Q: What does transition-state theory on r2SCAN+rVV10 give for bis(cyclopentadienyl)dimethylhafnium adsorbed on methylated amorphous SiO2 (a model of SiOCH), with 2.8 Si-CH3 and 1.4 OH per nm² (1.45 nm² cell) (remark: not checked against measurements; one patch of a glass that a learned potential made; the slab may have a lower form)?
A: The Arrhenius E$_{des}$ for intact molecular desorption at 250 °C is 0.63 eV, the log₁₀ of the Arrhenius prefactor for desorption of the intact molecule, in s⁻¹, at 250 °C is 18.0, the common logarithm of k$_{des}$ in s⁻¹ for the molecularly adsorbed species leaving intact at 150 °C is 10.4, the common logarithm of k$_{des}$ in s⁻¹ for the molecularly adsorbed species leaving intact at 250 °C is 11.9 and the common logarithm of k$_{des}$ in s⁻¹ for the molecularly adsorbed species leaving intact at 350 °C is 12.9.